DFT results

(101) surface of α-cristobalite SiO2 with 4.9 Q³ silanols/nm², band of the bend of OH bonded to Al and Si (one mode per cell) at the reacting site before the step Al-O-H* + Hf(NMe2)4 → Al-O-Hf(NMe2)3* + HNMe2 (earlier: AlMe3 monomer binds at O-H and loses Me as CH4, then H2O replaces the grafted group's Me with OH, releasing CH4 (twice)), 1.6 nm² cell; r2SCAN+rVV10; share of the named motion in the band 67 %